According to GGA-PBEsol, orthorhombic As9Cs2RbZn12 (space group Cmmm) has a theoretical bandgap energy of 0.00 eV.

At the HSE level, monoclinic Ag2Au6Mn (space group C2/m) (biaxial ε∥ = -1.2%, (100) plane) shows a theoretical bandgap energy of 0.00 eV.

According to HSE, tetragonal HfO4Ta (space group P-42_1m) has a theoretical bandgap energy of 0.00 eV.

At the SCAN level, cubic Ba2GaO6V (space group Fm-3m) shows a theoretical bandgap energy of 1.78 eV.

According to HSE, tetragonal S4SnZr (space group P-4m2) has a theoretical bandgap energy of 1.78 eV.

According to HSE03, trigonal NbS2Se4V2 (space group P3m1) (in the ferromagnetic phase) has a theoretical bandgap energy of 0.00 eV.

At the LDA level, rhombohedral CdHg3Se4 (space group R3m) shows a theoretical bandgap energy of 0.00 eV.

At the evGW@r2SCAN level, monoclinic H4Pb (space group C2/c) shows a theoretical bandgap energy of 7.70 eV.

According to HSEsol+SOC, orthorhombic AuCu2Pd6Sn3 (space group Pmmm) (biaxial ε∥ = -0.75%, (010) plane) has a theoretical bandgap energy of 0.00 eV.

According to HSE, cubic La2Ni2O7 (space group Fd-3m) has a theoretical bandgap energy of 1.40 eV.

Measurements on unstrained ZnAl2Se4 (I-4) find a band gap of 3.68 eV (single crystal, 10 K, direct, from A exciton series limit, E||c, excitonic reflection spectra). At the r2SCAN+D4 level, rhombohedral zinc aluminum selenide (space group R-3m) (biaxially strained by +3% in the (0001) plane, cell otherwise fixed) shows a theoretical bandgap energy of 1.33 eV.

According to r²SCAN, monoclinic Co2Pd8Pt (space group C2/m) has a theoretical bandgap energy of 0.00 eV.

At the r2SCANh level, tetragonal AlMgScTe4 (space group I-4) (+1% [110] uniaxial strain) shows a theoretical bandgap energy of 2.23 eV.

According to HSE, NaMnO2 (space group P2/c) has a theoretical bandgap energy of 3.45 eV.

According to WC, tetragonal CdN4SrTi2 (space group P4mm) has a theoretical bandgap energy of 0.29 eV.

According to GLLB-SC, trigonal CaO3Zn2 (space group P3m1) (at a pressure of 3 GPa) has a theoretical bandgap energy of 3.15 eV.

According to HSE, tetragonal Ba2SnZn7 (space group P-4m2) has a theoretical bandgap energy of 0.00 eV.

According to HSE, Pb2SnS3 (space group Pmmn) (-1% biaxial strain in the (001) plane) has a theoretical bandgap energy of 1.15 eV.

At the SCAN+rVV10 level, hexagonal B2Fe3U (space group P6/mmm) (biaxially strained by +4.5% in the (0001) plane, cell otherwise fixed) shows a theoretical bandgap energy of 0.00 eV.

At the AM05 level, B2 RhAl (space group Pm-3m) (-1.5% biaxial strain in the (001) plane) shows a theoretical bandgap energy of 0.00 eV.

According to r²SCAN, monoclinic Ge3Si2Sn3 (space group Cm) (biaxial ε∥ = +1.5%, (001) plane) has a theoretical bandgap energy of 0.21 eV.

At the TASK level, HgZn4S4Te (space group Imm2) shows a theoretical bandgap energy of 1.19 eV.

According to optB88-vdW+SOC, TaW6Co (space group P4/mmm) has a theoretical bandgap energy of 0.00 eV.

According to RS-DDH, BaAl2Ga2O7 (space group P63/m) (at 6 GPa) has a theoretical bandgap energy of 7.32 eV.

At the HSE level, rhombohedral Ba2BiO6Sb (space group R-3) (biaxial ε∥ = +0.5%, (0001) plane) shows a theoretical bandgap energy of 2.91 eV.

At the r2SCAN+D4 level, C6H6Ga2F2O4 (space group P-1) shows a theoretical bandgap energy of 3.72 eV.

At the DD-r2SCANH level, monoclinic C3HClS3 (space group P2_1/c) shows a theoretical bandgap energy of 4.05 eV.

According to rev-vdW-DF2, tetragonal Co4Mn3Pt (space group P-4m2) has a theoretical bandgap energy of 0.00 eV.

According to HSE, tetragonal Al2Ga2N5Sc (space group I-4m2) (biaxial ε∥ = +1%, (001) plane) has a theoretical bandgap energy of 3.73 eV.

At the HSE12s level, PuIr3B2 (space group P6/mmm) (+2.4% biaxial strain in the (0001) plane, other dimensions held) shows a theoretical bandgap energy of 0.00 eV.

At the B3PW91 level, rhombohedral BiI6InNa2 (space group R3) shows a theoretical bandgap energy of 2.66 eV.

According to GGA-PBEsol, LuNiC2 (space group P4/nmm) has a theoretical bandgap energy of 0.00 eV.